{"formula": "Ge₃Sb₂As₂Te₃", "sg": "P1", "xc": "vdW-DF3-opt2", "net magnetization [Bohr magnetons per atom]": 0.00}